First-principles data

According to DD-RSH-CAM, Cd at the Ta position (Cd_Ta) in ferroelectric lithium tantalate [#161] (remark: this charge state isn't settled) has a nearest-neighbor Cd-O distance (charge state -2) of 2.14 Å, a cadmium displacement from the lattice site in the -2 charge state of 0.05 Å, a nearest-neighbor Cd-O distance (charge state -3) of 2.15 Å and a cadmium displacement from the lattice site in the -3 charge state of 0.04 Å.